First-principles data

| Formula | Space group | System | Method | Remark | Result |
|---|---|---|---|---|---|
| In$_3$GaN$_4$ | #8 | - | r²SCAN | - | mean static permittivity 13.4; mean polar phonon 74 meV; mean phonon 44 meV |
| MgCdSe$_2$ | #26 | - | r2SCAN and r2SCAN+rVV10 | - | electronic permittivity 5.12; ionic permittivity 2.82; refractive index 2.26; birefringence 0.020; reflectance below the gap 0.150; electronic polarisability 15.0 Å³ per formula unit |
| NiP$_2$S$_6$ | #5 | absolute temperature 600 K | r2SCAN+rVV10 | - | median free path (heat carriers) 32 nm; median speed (heat carriers) 3.2 km/s; median lifetime (heat carriers) 9.0 ps |
| LaGaOSe$_2$ | #29 | - | r2SCAN with spin–orbit coupling | - | undoped Seebeck coefficient (900 K) 200 μV/K |
| BaZnO$_2$ | #152 | - | r²SCAN | - | thermal pressure at 300 K (a) 2.5 MPa/K; thermal pressure at 300 K (b) 2.5 MPa/K; thermal pressure at 300 K (c) 2.9 MPa/K |
| SrMgBiF | #129 | absolute temperature 600 K | r2SCAN+rVV10 | - | frequency below which heat is carried in 100 nm grains (50%) 54 cm-1; frequency below which heat is carried in 100 nm grains (90%) 218 cm-1 |
| ThWO$_4$(TeO$_3$) | #14 | absolute temperature 600 K | r²SCAN | - | frequency below which heat is carried (50%) 64 cm-1; frequency below which heat is carried (90%) 481 cm-1 |
| Sr$_2$Zn$_2$As$_3$ | #12 | electrons in the conduction band | r2SCAN with spin–orbit coupling | The undoped crystal's own electrons and holes change the coefficient by 10 μV/K or more up to 10¹⁹ per cm³ at 600 K and up to 10²⁰ at 900 K, and the second set's often at heavier doping and lower temperature too. Those values hang on the gap, and on giving electrons and holes the same relaxation time. r2SCAN usually makes a gap too narrow. HSE06 gives these bands a gap of 0.65 eV | highest power factor over relaxation time (300 K) 6.9 ×10¹⁰ W/(m K² s); highest power factor over relaxation time (600 K) 14 ×10¹⁰ W/(m K² s); highest power factor over relaxation time (900 K) 17 ×10¹⁰ W/(m K² s) |